| Compound | Space group | Case | Method | Result |
|---|---|---|---|---|
| Ca2Zn6Ga | P-3m1 | (10-10) surface, ending in Zn over Ca | r2SCAN | outer atoms move out from slab middle (Zn) -0.69 Å |
| strontium orthoplumbate | Pbam, orthorhombic | (010) slab, O termination above Sr | r2SCAN | outer atoms move out from slab middle (O) -0.09 Å |